Simulation summary

SiO2 on the polar planes of SiC (4H polytype), Si atom (bonded to 4 O at 1.56 to 1.76 Å; 0.0 Å from the defect's centre; 4.3 Å into the amorphous SiO2 from the interface at the Si face (0001) of 4H-SiC) at a Si dangling bond (backed by three O) (charge +1; 4.3 Å into the amorphous SiO2 from the interface at the Si face (0001) of 4H-SiC) in a stack; PBEsol ΔSCF on HSE06 geometries (remark: atoms' shifts narrowly missed their lab check; one small model of the interface; the frozen core made Si's shifts 12% too large in test molecules; includes this model's interface dipole); core-level Si 2p binding-energy shift (relative to the mean line inside the 4H-SiC without the defect): 3.93 eV; initial-state part of the Si 2p shift (relative to the mean line inside the 4H-SiC without the defect): 2.44 eV; final-state (screening) part of the Si 2p shift (relative to the mean line inside the 4H-SiC without the defect): 1.49 eV
zircon-type HfO4Si, B(Si) defect, under the most favourable growth conditions for the dopant, Δμ_B = -4.8 eV and Δμ_Si = -7.1 eV relative to the elemental phases; r2SCAN with HSE06 band edges (remark: not checked against measurements); formation energy with Fermi level at valence band top (charge +1): 1.36 eV; formation energy with Fermi level at valence band top (charge -1): 3.32 eV; formation energy with Fermi level in mid gap: -0.30 eV